DFT results

WC run on ZrNbPd2Si4 in Pm finished: theoretical band-gap energy = 0.00 eV
r2SCAN+D3(BJ) run on Pt5Se9Te in Cm, -3.6% uniaxial strain along [001] finished: theoretical band-gap energy = 0.00 eV
HSE06 run on HfTa2SiC4 in P3m1, trigonal finished: theoretical band-gap energy = 0.00 eV
LDA run on V3Pd2Pt in P4/mmm, tetragonal, +2.4% uniaxial strain along [110] finished: theoretical band-gap energy = 0.00 eV